crystal & space group & case & functional & remark & result \\
\hline
hexagonal La3BeAlS7 & No. 173 & Al-site Si (Si_Al) & HSE06 & further charges may be stable & transition level above valence band (+1/-1) 1.78 eV; transition level below conduction band (+1/-1) 1.23 eV \\
orthorhombic BaSbO(BO3) & No. 62 & B-site Si (Si_B) & HSE06 & - & transition level above valence band (+1/0) 2.75 eV; transition level below conduction band (+1/0) 2.08 eV; transition level above valence band (0/-1) 4.62 eV; transition level below conduction band (0/-1) 0.21 eV \\
AuPS4 & P-1 & S vacancy, site 2i at 0.19 0.77 0.48 & DD-RSH-CAM & From another starting structure this defect rearranged the whole cell, so a lower form exists, its energies are upper limits, and its levels may be wrong & transition level above valence band (0/-1) 2.05 eV; transition level below conduction band (0/-1) 0.38 eV \\
cubic yttrium(III) oxide & No. 206 & Hf-vacancy pair (Hf_Y–V_Y) & PBE0 & the host may rearrange around Hf_Y–v_Y(+2); the host may rearrange around Hf_Y–v_Y(+1) & transition level above valence band (+2/+1) 1.06 eV \\